4H-SiC, v_Si-As_Si, on the hexagonal site of Si and the quasi-cubic site of Si, net spin 2 μB at charge +1 and 3 μB at charge 0, in a metastable form at charge +1 | HSE (remark: the same atoms are lower as another defect; may be a broken-symmetry spin state; the spin is unsure) | offset ΔQ of the potential energy curve minima for charge states +1 and 0: 0.86 amu^½ Å | largest atomic displacement between the +1 and 0 charge states: 0.12 Å
monoclinic Ga₂O₃, v_O-C_O, on the O site with 3 Ga neighbours at a mean 1.91 Å and the O site with 4 Ga neighbours at a mean 2.01 Å, net spin 1 μB at charge -1 and 0 μB at charge -2, in a metastable form at charge -2 | r²SCAN (remark: one charge is never the lowest (negative U)) | offset ΔQ of the potential energy curve minima for charge states -1 and -2: 2.98 amu^½ Å | largest atomic displacement between the -1 and -2 charge states: 0.29 Å
sapphire (Al₂O₃), point defect Zn_Al, net spin 2 μB at charge +1 and 1 μB at charge 0 | HISS | offset ΔQ of the potential energy curve minima for charge states +1 and 0: 3.10 amu^½ Å | largest atomic displacement between the +1 and 0 charge states: 0.23 Å
wurtzite GaN in P63mc, interstitial Ta, net spin 0 μB at charge +5 and 1 μB at charge +4 | HSE (remark: the same atoms are lower as another defect; an unsure charge correction) | offset ΔQ of the potential energy curve minima for charge states +5 and +4: 2.71 amu^½ Å | largest atomic displacement between the +5 and +4 charge states: 0.15 Å